DFT results

When orthorhombic TaW₂MoN₄ (Amm2) is calculated with r2SCAN meta-GGA, the enthalpy of formation is -0.53 eV/atom.

We ran r2SCAN meta-GGA on tetragonal K₃NbO₄ (I4/mmm) and found that its bulk elastic modulus is 72 GPa.

We ran HSE03 on Ti2N (P-3m1) (+3.6% shear strain between [11-20] and [1-100]) and found that its DOS within ~0.2 eV of EF is 0.752 states/eV per atom, its Fermi velocity averaged over the Fermi surface is 2.846 10⁵ m/s, its energy relative to the unstrained structure is 8.447 meV per atom and its tangential stress is 6.109 GPa.

When hexagonal SrCd₅ (P6/mmm) is calculated with SOGGA11 (remark: doubtful: it relaxed to a cell whose proportions differ from the given one's by over 8%), the lowest optical-branch frequency at the BZ center (negative for an imaginary mode) is 34.46 cm^-1.

When Sn3Si5GeC3 (Cm) is calculated with r2SCAN meta-GGA (remark: without LO-TO splitting), the highest-frequency Γ mode without LO–TO splitting is 717 cm^-1.

We ran PET-OMAD-S (machine-learned potential) on HgGePAs (I212121) (remark: without LO-TO splitting) and found that its highest-frequency Γ mode without LO–TO splitting is 343 cm^-1.

We ran TASK on Mg3Zn2O5 (I4/mmm) and found that its computed Eg^dir is 4.922 eV.

When WAlSe2S2 (Cmmm) is calculated with SevenNet-l3i5 (machine-learned potential), the highest zone-center phonon frequency of the computed cell is 426.0 cm^-1.

We ran PET-OMat-S+D3(BJ) (machine-learned potential) on orthorhombic Al₄NP₃ (Amm2) and found that its lowest optical-branch frequency at the BZ center (negative for an imaginary mode) is 79.94 cm^-1.

When tetragonal NiAuSn (I4/mmm) (uniaxial strain ε = -0.75% along [100]) is calculated with DFT (PBEsol), the lowest optical-branch frequency at the BZ center (negative for an imaginary mode) is 62.46 cm^-1.

We ran vdW-DF3-opt2 on AlGa (R-3m) and found that its DOS within ~0.2 eV of EF is 0.416 states/eV per atom and its Fermi velocity averaged over the Fermi surface is 13.67 10⁵ m/s.

When tetragonal Y₆Pd₂Li₃Ag (I4mm) is calculated with r2SCAN meta-GGA, the cell volume per atom is 23.8 Å3/atom.